Simulation summary

Task: estimate the rev-vdW-DF2 result for the reaction Ir(acac)3* → Ir(acac)2* + acac* on Ir(111) precovered with 3.1 C<sub>2</sub>H<sub>5</sub> per nm² (1.61 nm² cell, acac: acetylacetonate) (remark: DFT didn't follow the whole path).
Answer: breaking Ir-O bond distance at the TS 2.04 Å, imaginary frequency of the transition state (magnitude, rigid slab) 86 cm^-1, net Bader charge of the adsorbate at the transition state -0.28 e and ZPVE correction to the forward barrier height 0.00 eV